triclinic Mo$_{2}$GdKO$_{8}$ was studied in r²SCAN+U, where its compression modulus equals 51 GPa.
Within r²SCAN+rVV10, Cs3Mg2Cl7 (space group I4/mmm) is found to have a compression modulus of 29 GPa.
Within r²SCAN+rVV10, InNiLa (space group P$\bar{6}$2m, No. 189) is found to have a compression modulus of 80 GPa.
Ta$_{2}$ScS$_{6}$ (space group C2/m, No. 12) was studied in r²SCAN+D4, where its compression modulus equals 37 GPa.
Within r2SCAN, Sc$_{3}$S (space group Cmcm, No. 63) is found to have a compression modulus of 75 GPa.
Within r²SCAN+rVV10, Sc3SeS2 (space group Immm) is found to have a compression modulus of 102 GPa.
Ti4TaC4 (space group I4/m) was studied in r2SCAN, where its compression modulus equals 227 GPa.
Within r2SCAN, Ga$_{7}$Ni$_{5}$Ho (space group Imm2, No. 44) is found to have a compression modulus of 139 GPa.
Cr$_{3}$Zn$_{3}$O$_{8}$ (space group R$\bar{3}$m, No. 166) was studied in r²SCAN+rVV10, where its compression modulus equals 199 GPa.
MgSr$_{2}$H$_{6}$ (space group P$\bar{3}$m1, No. 164) was studied in r2SCAN, where its compression modulus equals 47 GPa.
GaCo$_{5}$Mn$_{6}$ (space group Cmmm, No. 65) was studied in r2SCAN, where its compression modulus equals 151 GPa.
Within r²SCAN+rVV10, Cd2SnSe4 (space group I-4) is found to have a compression modulus of 35 GPa.
Within r2SCAN, Be$_{3}$W (space group R$\bar{3}$m, No. 166) is found to have a compression modulus of 201 GPa.
NaMnAsO4 (space group Pnma) was studied in r²SCAN+rVV10, where its compression modulus equals 88 GPa.
Within PBEsol, ZrHf$_{3}$N$_{2}$ (space group C2/m, No. 12) is found to have a compression modulus of 176 GPa.
Within r²SCAN+rVV10, Pb2HgO2I2 (space group C2/m) is found to have a compression modulus of 35 GPa.
Within r²SCAN+rVV10, PdGeS (space group Pca2$_{1}$, No. 29) is found to have a compression modulus of 125 GPa.
Os3Rh (space group P-6m2) was studied in r2SCAN, where its compression modulus equals 384 GPa.
Within r2SCAN, Ag$_{3}$Pd$_{3}$Sc$_{2}$ (space group P6$_{3}$/mmc, No. 194) is found to have a compression modulus of 129 GPa.
Ti$_{2}$Ni$_{3}$Li$_{5}$O$_{10}$ (space group P$\bar{1}$, No. 2) was studied in r²SCAN+U, where its compression modulus equals 135 GPa.
YInO3 (space group Pnma) was studied in r²SCAN+rVV10, where its compression modulus equals 170 GPa.
Within r²SCAN+rVV10, CuPS (space group Pnma) is found to have a compression modulus of 93 GPa.
Within r²SCAN+rVV10, Mg$_{3}$TeO$_{6}$ (space group R$\bar{3}$, No. 148) is found to have a compression modulus of 141 GPa.
NbMn$_{2}$S$_{6}$ (space group C2/m, No. 12) was studied in r²SCAN+rVV10, where its compression modulus equals 40 GPa.